{"compound": "pseudomorphic Zr on Hf(0001)", "method": "GGA-PBEsol", "remark": "the same calculation in r2SCAN+rVV10 missed its lab check on wetting", "film growth energy per atom for ML 1 with unstrained bulk metal as the reference (negative sign = wetting) [eV]": -0.08, "per-atom energy of added monolayer 2 with the unstrained bulk metal as zero [eV]": 0.02, "per-atom energy of added monolayer 3 with the unstrained bulk metal as zero [eV]": -0.01, "Δγ = (E_ML/sub − E_sub − N E_bulk)/A [J/m^2]": -0.15, "per-atom atomization energy of the first adsorbed monolayer, to free atoms and the bare substrate [eV]": 6.87, "subsurface burial energy of the first monolayer, per atom (negative if burial is favored) [eV]": 0.11}
{"compound": "pseudomorphic Al on Au(111)", "method": "RPBE", "remark": "the same calculation in r2SCAN+rVV10 missed its lab check on wetting", "film growth energy per atom for ML 1 with unstrained bulk metal as the reference (negative sign = wetting) [eV]": -0.16, "per-atom energy of added monolayer 2 with the unstrained bulk metal as zero [eV]": -0.09, "per-atom energy of added monolayer 3 with the unstrained bulk metal as zero [eV]": 0.03, "Δγ = (E_ML/sub − E_sub − N E_bulk)/A [J/m^2]": -0.33, "per-atom atomization energy of the first adsorbed monolayer, to free atoms and the bare substrate [eV]": 3.31, "subsurface burial energy of the first monolayer, per atom (negative if burial is favored) [eV]": -0.45}
{"compound": "coherently strained Au on Pd(100)", "method": "r2SCAN+rVV10", "remark": "this method missed its lab check on wetting; the program warned about an electronic state; the slab's magnetism may be an artefact", "film growth energy per atom for ML 1 with unstrained bulk metal as the reference (negative sign = wetting) [eV]": -0.44, "per-atom energy of added monolayer 2 with the unstrained bulk metal as zero [eV]": 0.00, "Δγ = (E_ML/sub − E_sub − N E_bulk)/A [J/m^2]": -0.93, "per-atom atomization energy of the first adsorbed monolayer, to free atoms and the bare substrate [eV]": 4.26, "subsurface burial energy of the first monolayer, per atom (negative if burial is favored) [eV]": 0.31}
{"compound": "coherently strained Ag on Ti(0001)", "method": "GGA-PBEsol", "remark": "the same calculation in r2SCAN+rVV10 missed its lab check on wetting; the slab's magnetism may be an artefact", "film growth energy per atom for ML 1 with unstrained bulk metal as the reference (negative sign = wetting) [eV]": -0.49, "per-atom energy of added monolayer 2 with the unstrained bulk metal as zero [eV]": -0.03, "per-atom energy of added monolayer 3 with the unstrained bulk metal as zero [eV]": 0.06, "Δγ = (E_ML/sub − E_sub − N E_bulk)/A [J/m^2]": -1.07, "per-atom atomization energy of the first adsorbed monolayer, to free atoms and the bare substrate [eV]": 3.57, "subsurface burial energy of the first monolayer, per atom (negative if burial is favored) [eV]": 0.84}
{"compound": "pseudomorphically strained Ta thin film on an adsorbate-free ZrN(100) substrate", "method": "RPBE", "remark": "the same calculation in r2SCAN+rVV10 missed its lab check on wetting", "film growth energy per atom for ML 1 with unstrained bulk metal as the reference (negative sign = wetting) [eV]": 1.43, "per-atom energy of added monolayer 2 with the unstrained bulk metal as zero [eV]": -0.34, "per-atom energy of added monolayer 3 with the unstrained bulk metal as zero [eV]": -0.24, "Δγ = (E_ML/sub − E_sub − N E_bulk)/A [J/m^2]": 2.19, "per-atom atomization energy of the first adsorbed monolayer, to free atoms and the bare substrate [eV]": 6.05}
{"compound": "pseudomorphic Au on Ru(0001)", "method": "r2SCAN+rVV10", "remark": "this method missed its lab check on wetting", "film growth energy per atom for ML 1 with unstrained bulk metal as the reference (negative sign = wetting) [eV]": -0.41, "per-atom energy of added monolayer 2 with the unstrained bulk metal as zero [eV]": 0.02, "per-atom energy of added monolayer 3 with the unstrained bulk metal as zero [eV]": 0.13, "Δγ = (E_ML/sub − E_sub − N E_bulk)/A [J/m^2]": -1.05, "per-atom atomization energy of the first adsorbed monolayer, to free atoms and the bare substrate [eV]": 4.23, "subsurface burial energy of the first monolayer, per atom (negative if burial is favored) [eV]": 1.41}
{"compound": "coherently strained Re on Ag(100)", "method": "RPBE", "remark": "the same calculation in r2SCAN+rVV10 missed its lab check on wetting", "film growth energy per atom for ML 1 with unstrained bulk metal as the reference (negative sign = wetting) [eV]": 3.20, "per-atom energy of added monolayer 2 with the unstrained bulk metal as zero [eV]": -1.23, "per-atom energy of added monolayer 3 with the unstrained bulk metal as zero [eV]": 1.06, "Δγ = (E_ML/sub − E_sub − N E_bulk)/A [J/m^2]": 5.79, "per-atom atomization energy of the first adsorbed monolayer, to free atoms and the bare substrate [eV]": 3.84, "subsurface burial energy of the first monolayer, per atom (negative if burial is favored) [eV]": -0.95}
{"compound": "pseudomorphic W on Au(100)", "method": "r2SCAN+rVV10", "remark": "this method missed its lab check on wetting; a stack has a lower form in a 2×2 cell", "film growth energy per atom for ML 1 with unstrained bulk metal as the reference (negative sign = wetting) [eV]": 2.41, "per-atom energy of added monolayer 2 with the unstrained bulk metal as zero [eV]": 0.07, "per-atom energy of added monolayer 3 with the unstrained bulk metal as zero [eV]": 0.73, "Δγ = (E_ML/sub − E_sub − N E_bulk)/A [J/m^2]": 4.59, "per-atom atomization energy of the first adsorbed monolayer, to free atoms and the bare substrate [eV]": 5.94, "subsurface burial energy of the first monolayer, per atom (negative if burial is favored) [eV]": -1.30}
{"compound": "coherently strained V on Al(110)", "method": "rev-vdW-DF2", "remark": "the same calculation in r2SCAN+rVV10 missed its lab check on wetting", "film growth energy per atom for ML 1 with unstrained bulk metal as the reference (negative sign = wetting) [eV]": 1.07, "per-atom energy of added monolayer 2 with the unstrained bulk metal as zero [eV]": 0.40, "per-atom energy of added monolayer 3 with the unstrained bulk metal as zero [eV]": -0.36, "Δγ = (E_ML/sub − E_sub − N E_bulk)/A [J/m^2]": 1.48, "subsurface burial energy of the first monolayer, per atom (negative if burial is favored) [eV]": -1.20}
{"compound": "coherently strained Rh on Pt(111)", "method": "r2SCAN+rVV10", "remark": "this method missed its lab check on wetting; the slab's magnetism may be an artefact", "film growth energy per atom for ML 1 with unstrained bulk metal as the reference (negative sign = wetting) [eV]": 0.29, "per-atom energy of added monolayer 2 with the unstrained bulk metal as zero [eV]": 0.00, "per-atom energy of added monolayer 3 with the unstrained bulk metal as zero [eV]": 0.05, "Δγ = (E_ML/sub − E_sub − N E_bulk)/A [J/m^2]": 0.69, "per-atom atomization energy of the first adsorbed monolayer, to free atoms and the bare substrate [eV]": 5.50, "subsurface burial energy of the first monolayer, per atom (negative if burial is favored) [eV]": -0.40}
{"compound": "coherently strained Ir on V(110)", "method": "RPBE", "remark": "the same calculation in r2SCAN+rVV10 missed its lab check on wetting", "film growth energy per atom for ML 1 with unstrained bulk metal as the reference (negative sign = wetting) [eV]": -0.68, "per-atom energy of added monolayer 2 with the unstrained bulk metal as zero [eV]": 0.60, "per-atom energy of added monolayer 3 with the unstrained bulk metal as zero [eV]": 0.39, "Δγ = (E_ML/sub − E_sub − N E_bulk)/A [J/m^2]": -1.68, "per-atom atomization energy of the first adsorbed monolayer, to free atoms and the bare substrate [eV]": 7.21, "subsurface burial energy of the first monolayer, per atom (negative if burial is favored) [eV]": 0.41}
{"compound": "coherently strained Co on Os(0001)", "method": "RPBE", "remark": "the same calculation in r2SCAN+rVV10 missed its lab check on wetting", "film growth energy per atom for ML 1 with unstrained bulk metal as the reference (negative sign = wetting) [eV]": -0.05, "per-atom energy of added monolayer 2 with the unstrained bulk metal as zero [eV]": 0.12, "per-atom energy of added monolayer 3 with the unstrained bulk metal as zero [eV]": 0.21, "Δγ = (E_ML/sub − E_sub − N E_bulk)/A [J/m^2]": -0.11, "per-atom atomization energy of the first adsorbed monolayer, to free atoms and the bare substrate [eV]": 4.40, "subsurface burial energy of the first monolayer, per atom (negative if burial is favored) [eV]": 0.45}
{"compound": "pseudomorphic Ir on Rh(111)", "method": "r2SCAN+rVV10", "remark": "this method missed its lab check on wetting; the slab's magnetism may be an artefact", "film growth energy per atom for ML 1 with unstrained bulk metal as the reference (negative sign = wetting) [eV]": 0.06, "per-atom energy of added monolayer 2 with the unstrained bulk metal as zero [eV]": 0.03, "per-atom energy of added monolayer 3 with the unstrained bulk metal as zero [eV]": 0.00, "Δγ = (E_ML/sub − E_sub − N E_bulk)/A [J/m^2]": 0.15, "per-atom atomization energy of the first adsorbed monolayer, to free atoms and the bare substrate [eV]": 7.52, "subsurface burial energy of the first monolayer, per atom (negative if burial is favored) [eV]": -0.08}
{"compound": "pseudomorphic Rh on bare ZrN(100)", "method": "r2SCAN+rVV10", "remark": "this method missed its lab check on wetting", "film growth energy per atom for ML 1 with unstrained bulk metal as the reference (negative sign = wetting) [eV]": 0.82, "per-atom energy of added monolayer 2 with the unstrained bulk metal as zero [eV]": 0.49, "per-atom energy of added monolayer 3 with the unstrained bulk metal as zero [eV]": -0.26, "Δγ = (E_ML/sub − E_sub − N E_bulk)/A [J/m^2]": 1.25, "per-atom atomization energy of the first adsorbed monolayer, to free atoms and the bare substrate [eV]": 4.97}
{"compound": "pseudomorphic Os on Ru(0001)", "method": "r2SCAN+rVV10", "remark": "this method missed its lab check on wetting", "film growth energy per atom for ML 1 with unstrained bulk metal as the reference (negative sign = wetting) [eV]": 0.14, "per-atom energy of added monolayer 2 with the unstrained bulk metal as zero [eV]": -0.01, "per-atom energy of added monolayer 3 with the unstrained bulk metal as zero [eV]": 0.03, "Δγ = (E_ML/sub − E_sub − N E_bulk)/A [J/m^2]": 0.36, "per-atom atomization energy of the first adsorbed monolayer, to free atoms and the bare substrate [eV]": 8.42, "subsurface burial energy of the first monolayer, per atom (negative if burial is favored) [eV]": -0.16}
{"compound": "pseudomorphic Rh on monolayer h-BN", "method": "GGA-PBEsol", "remark": "the same calculation in r2SCAN+rVV10 missed its lab check on wetting", "film growth energy per atom for ML 1 with unstrained bulk metal as the reference (negative sign = wetting) [eV]": 1.88, "per-atom energy of added monolayer 2 with the unstrained bulk metal as zero [eV]": 0.05, "per-atom energy of added monolayer 3 with the unstrained bulk metal as zero [eV]": 0.39, "Δγ = (E_ML/sub − E_sub − N E_bulk)/A [J/m^2]": 5.56, "per-atom atomization energy of the first adsorbed monolayer, to free atoms and the bare substrate [eV]": 4.79}